Simulation summary

tetragonal Sr₄CdO₅ [I4/m]
functional: G0W0 with the Bethe-Salpeter equation (from r²SCAN)
G0W0-BSE energy of the first direct exciton: 3.98 eV
calculated excitonic binding energy entering the optical bandgap: 0.36 eV

monoclinic TeSO₄ [Cc]
functional: G0W0 with the Bethe-Salpeter equation (from r²SCAN)
G0W0-BSE energy of the first direct exciton: 4.69 eV
calculated excitonic binding energy entering the optical bandgap: 0.62 eV

Ba2HfO4 [I4/mmm]
functional: G0W0 with the Bethe-Salpeter equation (from r²SCAN)
G0W0-BSE energy of the first direct exciton: 5.17 eV
calculated excitonic binding energy entering the optical bandgap: 0.36 eV

monoclinic Na₂Mo₃Te₃O₁₆ [C2]
functional: G0W0 with the Bethe-Salpeter equation (from r²SCAN)
G0W0-BSE energy of the first direct exciton: 3.46 eV
calculated excitonic binding energy entering the optical bandgap: 0.91 eV